LaRh2Si2 (space group I4/mmm) by r2SCAN+rVV10 → formation energy -1.13 eV per atom